Calculated properties

We ran r2SCAN ΔSCF on r2SCAN+rVV10 geometries on a surface In atom (bonded to 5 O, and to O of the adsorbate; 0.9 Å below the adsorbate-free surface's top heavy atom; one of 2 alike) beside reacted HCOOH (split into CHO2 (on In) and H (on O)) on clean In2O3(111) (bixbyite, space group Ia-3) (coverage 0.56 per nm²) (remark: its calibration, in a metal, may not carry over; other products may be lower) and found that its In 3d5/2 BE (vs. E_vac of the adsorbate-free surface, one-point calibration to experiment) is 449.57 eV.